DFT results

When a (100)-oriented Fe2Ni3 surface (C2/m) (3.5 Å thick film) is calculated with r²SCAN, the electronic DOS in a window of about ±0.2 eV centered on the Fermi energy is 0.708 states/eV per atom, the near-EF spin polarization is -58.35 % and the maximum spin magnetic moment on a single atom is 3.053 μB.
We ran DFT-LDA on a (11-20)-oriented MoSiC2 surface (P3m1) (7.7 Å thick film) and found that its electronic DOS in a window of about ±0.2 eV centered on the Fermi energy is 0.520 states/eV per atom.